DFT results

hcp Cd [P6_3/mmc, hexagonal] (biaxial ε∥ = -2%, (0001) plane) was studied in MACE-MPA-0 (machine-learned potential), where its lowest zone-center optical phonon frequency (negative if imaginary) equals 29.75 cm^-1.

Within PET-MAD-S 1.6 (machine-learned potential), orthorhombic WTiSi2 [Pmm2, orthorhombic] is found to have a lowest zone-center optical phonon frequency (negative if imaginary) of 176.1 cm^-1.

Within DFT-PBE, vacancy-ordered double perovskite Cs2PbCl6 (under an applied pressure of 3 GPa) is found to have a lowest zone-center optical phonon frequency (negative if imaginary) of 55.68 cm^-1 and a birefringence Δn (ne − no) of 0.000.

tetragonal Ba2SeS [P4/mmm, tetragonal] was studied in DFT-PBEsol, where its lowest zone-center optical phonon frequency (negative if imaginary) equals 56.63 cm^-1.

Within rigid-ion Morse (force field), BaSr2MgSn2O8 [P-3m1] is found to have a lowest zone-center optical phonon frequency (negative if imaginary) of -140.7 cm^-1.

Within DFT-PBE, calcite-type ScBO3 is found to have a lowest zone-center optical phonon frequency (negative if imaginary) of 177.0 cm^-1.

hexagonal B4N3P [P-6m2, hexagonal] was studied in PBE+D3(BJ), where its lowest zone-center optical phonon frequency (negative if imaginary) equals -481.8 cm^-1.

Within PET-OMAD-S (machine-learned potential), tetragonal SiGe [I-4m2, tetragonal] (biaxial ε∥ = -1.6%, (001) plane) is found to have a lowest zone-center optical phonon frequency (negative if imaginary) of 79.46 cm^-1.

Within r²SCAN+rVV10, cubic Li2TlAl [Fm-3m, cubic] (remark: doubtful) is found to have a lowest zone-center optical phonon frequency (negative if imaginary) of 126.6 cm^-1.

Within DFT-PBE, HfO2 [P42/nmc] (-3% biaxial strain in the (110) plane) is found to have a lowest zone-center optical phonon frequency (negative if imaginary) of 99.19 cm^-1 and a mean high-frequency relative permittivity of 5.093. In experiments on unstrained HfO2 (phase not stated), the electronic permittivity is 4 (refractive index squared).

Within PET-OMat-S (machine-learned potential), tetragonal GeO2 (+3.38% [110]/[001] shear strain) is found to have a lowest zone-center optical phonon frequency (negative if imaginary) of 103.9 cm^-1.

Within DFT-PBE, tetragonal SrFeCO2 [P4/mmm, tetragonal] is found to have a lowest zone-center optical phonon frequency (negative if imaginary) of -313.2 cm^-1.

TiWO5 [I4mm] was studied in DFT-PBE, where its lowest zone-center optical phonon frequency (negative if imaginary) equals -178.4 cm^-1.

Within PET-OMAD-S (machine-learned potential), monoclinic SnSi3C2Ge2 [Pm, monoclinic] is found to have a lowest zone-center optical phonon frequency (negative if imaginary) of 39.11 cm^-1.

orthorhombic Ge2N2O [Cmc2_1, orthorhombic] was studied in DFT-PBEsol, where its lowest zone-center optical phonon frequency (negative if imaginary) equals 136.5 cm^-1 and its mean high-frequency relative permittivity equals 4.105.

Within PET-OMAD-S (machine-learned potential), SnSi4C5 [P3m1] (+1.6% biaxial strain in the (0001) plane, other dimensions held) is found to have a lowest zone-center optical phonon frequency (negative if imaginary) of 98.99 cm^-1.

cubic AuZn3 [Pm-3m, cubic] was studied in DFT-PBEsol, where its lowest zone-center optical phonon frequency (negative if imaginary) equals 101.6 cm^-1.

Within LAK, LaB6 [Pm-3m] is found to have a lowest zone-center optical phonon frequency (negative if imaginary) of 186.9 cm^-1.

trigonal MgCdTe2 [P3m1, trigonal] was studied in DFT-PBEsol, where its lowest zone-center optical phonon frequency (negative if imaginary) equals 30.90 cm^-1.

hexagonal AcI3 [P6_3/m, hexagonal] was studied in DFT-PBEsol, where its lowest zone-center optical phonon frequency (negative if imaginary) equals 51.56 cm^-1, its mean high-frequency relative permittivity equals 5.159, its zero-frequency electronic refractive index (directional average) equals 2.271 and its birefringence Δn (ne − no) equals 0.092.

Within DFT-PBEsol, tetragonal KMgAs [P4/nmm, tetragonal] (constrained to the KMgSb lattice) is found to have a lowest zone-center optical phonon frequency (negative if imaginary) of 75.59 cm^-1.

2H-CuGaO2 [P6_3/mmc, hexagonal] (biaxial ε∥ = -1%, (0001) plane) was studied in DFT-r2SCAN, where its lowest zone-center optical phonon frequency (negative if imaginary) equals 53.25 cm^-1, its mean high-frequency relative permittivity equals 5.524 and its zero-frequency electronic refractive index (directional average) equals 2.350.

Within r²SCAN+D3(BJ)-ATM, monoclinic La2Si2O7 [P2_1/m, monoclinic] (biaxial ε∥ = +1.5%, (001) plane) is found to have a lowest zone-center optical phonon frequency (negative if imaginary) of 55.32 cm^-1, a mean high-frequency relative permittivity of 3.140 and a zero-frequency electronic refractive index (directional average) of 1.772. In the lab, unstrained La2Si2O7 (phase not stated) shows a refractive index of 1.752 (at 589 nm, least principal value).

ThPt2Si2 [I4/mmm] (on the lattice of ThNi2Si2) was studied in DFT-PBEsol, where its lowest zone-center optical phonon frequency (negative if imaginary) equals 78.13 cm^-1.

Within PET-OMat-S (machine-learned potential), HgZnSnS4 [I-4] is found to have a lowest zone-center optical phonon frequency (negative if imaginary) of 47.95 cm^-1.

Within DFT-PBE, rutile TiO2 (biaxial ε∥ = -1.5%, (100) plane) (remark: doubtful) is found to have a lowest zone-center optical phonon frequency (negative if imaginary) of -37.82 cm^-1.

trigonal Mg3HgSTe3 [P3m1, trigonal] was studied in PET-OMat-S (machine-learned potential), where its lowest zone-center optical phonon frequency (negative if imaginary) equals 21.93 cm^-1.

trigonal Ag5InBiO6 [P312, trigonal] was studied in MACE-MPA-0 (machine-learned potential), where its lowest zone-center optical phonon frequency (negative if imaginary) equals 29.48 cm^-1.

Within MACE-MPA-0 (machine-learned potential), In4PAs3 [R3m] is found to have a lowest zone-center optical phonon frequency (negative if imaginary) of 35.99 cm^-1.

Within PET-OMat-S+D3(BJ) (machine-learned potential), orthorhombic MgZnO2 [Pmc2_1, orthorhombic] ([100] axis strained uniaxially by +2%) is found to have a lowest zone-center optical phonon frequency (negative if imaginary) of 100.1 cm^-1.

HfZrSi2O8 [Pmmm] was studied in DFT-PBE, where its lowest zone-center optical phonon frequency (negative if imaginary) equals -293.0 cm^-1.

Within DFT-PBE, tetragonal WO3 [P4/nmm, tetragonal] ([110] axis strained uniaxially by +1%) is found to have a lowest zone-center optical phonon frequency (negative if imaginary) of -244.9 cm^-1.